Calculated properties

[GAM] SSe5SnTi2 [P3m1, no. 156] (remark: doubtful: it includes the strain energy of another functional's geometry): energy of formation = -0.47 eV/atom
[PBEsol] CrSi2 [P6422]: energy of formation = -0.47 eV/atom; vs lab value: formation enthalpy = -80 kJ/mol (298 K)
[HSE06+D3(BJ)] SSiTe [R-3m, no. 166]: energy of formation = -0.24 eV/atom
[r2SCAN] Lu2TiO5 [C2/c]: energy of formation = -3.64 eV/atom